Computed values

[Meep, on r2SCAN+U with the gap of HSE06] FeTi₃Nb₂O₁₂ (Pmna, no. 53), gap: HSE06, wavelength: 248, period: 100, width: 30, height: 150: ER of the wire-grid polarizer (WGP) at 248 nm = 37.9 dB, wire grid polarizer transmission (248 nm) = 44 %
[Meep, on r2SCAN with the gap of HSE06] Cs4Zn5BeTe8 (I222): ER of the wire-grid polarizer (WGP) at 248 nm = 54.5 dB, wire grid polarizer transmission (248 nm) = 41 %
[Meep, on r2SCAN with the gap of HSE06] SrBi4Ta2O11Te (Pmc21), gap: HSE06, wavelength: 248, period: 100, width: 30, height: 150: ER of the wire-grid polarizer (WGP) at 248 nm = 62.6 dB, wire grid polarizer transmission (248 nm) = 41 %
[Meep, on r2SCAN+U with the gap of HSE06] TaV₃O₁₀ (Pc, no. 7): ER of the wire-grid polarizer (WGP) at 248 nm = 47.0 dB, wire grid polarizer transmission (248 nm) = 42 %